First-principles data

Formula & Space group & Case & Functional & Remark & Shortest Zr-N distance (among the unstrained crystal's neighbours, at the highest stress) [Å] & Longest Zr-N distance (among the unstrained crystal's neighbours, at the highest stress) [Å] \\
\hline
ZrN & Fm-3m & under a constant hydrostatic tension of 2 GPa, in tension along [111], other stresses relaxed, stress and strain counted from the hydrostatic state & r²SCAN & past the first instability in r2SCAN & 2.61 & 2.61 \\